Computed values

1. zincblende indium(III) phosphide, vanadium replacing In: r2SCAN+rVV10 minimum V–P interatomic distance in charge state +1 2.35 Å, displacement of V from the lattice site in charge state +1 0.06 Å, minimum V–P interatomic distance in charge state 0 2.40 Å, displacement of V from the lattice site in charge state 0 0.07 Å